Computed values

triclinic C₁₆H₁₂O₃ (P1̄) / r2SCAN+rVV10 / number of electrons in occupied 2p states per C atom 2.7 / barycentre of the filled part of the C 2p band referenced to the valence band edge Ev -4.97 eV / number of electrons in occupied 1s states per H atom 0.7 / barycentre of the filled part of the H 1s band referenced to the valence band edge Ev -5.60 eV / number of electrons in occupied 2p states per O atom 4.4 / barycentre of the filled part of the O 2p band referenced to the valence band edge Ev -4.23 eV